Calculated properties

MgCd3 (Pm-3m) | hybrid DFT (HSE06) | average DOS within approximately ±0.2 eV of the Fermi level 0.324 states/eV per atom | Fermi velocity averaged over the Fermi surface 14.05 10⁵ m/s
KYTe₂ (R3m) | PET-OMat-S (machine-learned potential) | volume per atom 36.4 Å3/atom
B₄N₂AsP (Pm), at a pressure of 3 GPa | r2SCAN+rVV10 | volume per atom 8.9 Å3/atom
Ba₂SrW₂O₉ (R3̄m) | DFT (r2SCAN) (remark: doubtful: the cell and its end members may not have kept one structure) | energy relative to the composition-weighted average of Ba₃W₂O₉ and Sr₃W₂O₉ in their R3̄m forms -7.540 meV per atom